{"formula": "gas-phase reaction GaCl(NMe2)2 → GaCl(NMe2) + NMe2", "xc": "a collision-limit estimate on PBE0-D3(BJ)", "remark": "not checked against measurements", "log10(k∞,max/s⁻¹) at 200 °C": -12.0, "log10(k∞,max/s⁻¹) at 300 °C": -6.5, "log10(k∞,max/s⁻¹) at 400 °C": -2.6}
{"formula": "gas-phase reaction WOCl4(PH3) → WOCl4 + PH3", "xc": "a collision-limit estimate on r²SCAN-D4//PBE0-D3(BJ)", "remark": "not checked against measurements; at the collision or kT/h limit", "log10(k∞,max/s⁻¹) at 200 °C": 13.0}
{"formula": "the gas-phase reaction InCl2(OtBu) → InCl2 + OtBu", "xc": "a collision-limit estimate on ωB97M(2)//PBE0-D3(BJ)", "remark": "not checked against measurements", "log10(k∞,max/s⁻¹) at 200 °C": -14.1, "log10(k∞,max/s⁻¹) at 300 °C": -8.2, "log10(k∞,max/s⁻¹) at 400 °C": -4.0}
{"formula": "the gas-phase reaction PdI → Pd + I", "xc": "a collision-limit estimate on CCSD(T)//PBE0-D3(BJ)", "remark": "not checked against measurements", "log10(k∞,max/s⁻¹) at 200 °C": -7.3, "log10(k∞,max/s⁻¹) at 300 °C": -3.6, "log10(k∞,max/s⁻¹) at 400 °C": -1.0}